non-crystalline GeS$_2$, reaction Ge-S + H2 → Ge-H + H-S of one molecule with one Ge-S bond, transition state of the reaction at one 2.25 Å bond chosen for a low-energy saddle point, where the Ge under attack has 4 S neighbours and the leaving S has 2 Ge, its other bond lying at 104° to this one; r2SCAN+rVV10 (remark: a learned potential made the glass; other bonds change too; the highest of 2 saddles; a higher saddle may lie on the way); r(Ge_attacked–S_leaving): 3.68 angstrom; distance between the attacked Ge and the attacking H of the molecule: 2.07 angstrom; r(attacking H···transferred H): 0.79 angstrom; d(S_leaving–H_transferred): 2.20 angstrom